Computed values

tetragonal Sr3Sc2O6 in No. 139 was studied in r2SCAN meta-GGA, where its mean atomic volume equals 15.0 Å³/atom.
rhombohedral Hf4PdC3 in No. 166 was studied in r2SCAN meta-GGA, where its mean atomic volume equals 14.1 Å³/atom.
trigonal Ni2Se3 in No. 163 was studied in r2SCAN+rVV10, where its mean atomic volume equals 17.2 Å³/atom.
monoclinic Gd5Ru2O12 in No. 12 was studied in r2SCAN meta-GGA, where its mean atomic volume equals 13.6 Å³/atom.